aqueous cleavage of the Si-O bond of Si-OH at a corner of the cage Si4O6, whose other corners bear H (a cluster model of SiO2) by water (helped by H3PO4), associative pathway, 3 additional explicit waters, etchant concentration 1 mol/L by ωB97M-V/SMD//B3LYP-D4 (remark: this method missed its lab check; a structure keeps a stray imaginary mode) -> electronic energy of the second transition state relative to the separated reactants (2 H transfers) -1.5 kJ/mol, electronic energy of the second intermediate relative to the separated reactants (adduct) -8.7 kJ/mol
oxidation of the Si–H bond in the silicon cluster model SiH(SiH<sub>3</sub>)F–H by HO<sub>2</sub>⁻ in aqueous solution, microsolvated by 3 additional H2O, c(etchant) = 1 mol/L, oxidation in multiple steps by ωB97M-V/SMD//B3LYP-D4 (remark: this method missed its lab check; probably too high, as this functional overestimates saddles with a long O-O bond) -> electronic energy of the second transition state relative to the separated reactants (H-O forms, Si-H breaks, O-O breaks and H transfer) -13.3 kJ/mol
the aqueous cleavage of the Si-N bond of Si(SiH3)3-NHSiH3 (a cluster model of silicon-rich nitride) by HF2⁻, 3 further explicit waters, etchant at 1 mol/L, associative path by ωB97M-V/SMD//B3LYP-D4 (remark: this method missed its lab check; no saddle was found, so a constrained structure stands in for it) -> electronic energy of the second transition state relative to the separated reactants (Si-N breaks) -46.9 kJ/mol
HF-assisted oxidation by H<sub>2</sub>O<sub>2</sub> in water of the Si-Ge bond in a Si(GeH<sub>3</sub>)<sub>2</sub>(OH)-GeH<sub>3</sub> cluster representing SiGe, stepwise oxidation by 1 molar preassociated etchant with 3 added explicit waters by ωB97M-V/SMD//B3LYP-D4 (remark: this method missed its lab check; a structure keeps a stray imaginary mode) -> electronic energy of the second transition state relative to the separated reactants (Ge-O forms, Si-Ge breaks, O-O breaks and 4 H transfers) 46.4 kJ/mol